Simulation summary

When the product complex of the gas-phase silylation W((CH3)3CN)2(N(CH3)2)2 + SiH4 → W((CH3)3CN)2(N(CH3)2)(SiH3) + HN(CH3)2 (spin-zero state) is calculated with ωB97X-D3(BJ), the tungsten–nitrogen distance for the bond that the reaction cleaves is 2.38 Å, the Mayer bond order of the W–N bond broken in the reaction is 0.34, the hydrogen–silicon distance for the bond that the reaction cleaves is 2.79 Å, the Mayer bond order of the H–Si bond broken in the reaction is 0.00, the r(W–Si) for the bond made in the reaction is 2.56 Å and the Mayer bond order of the W–Si bond formed in the reaction is 0.97.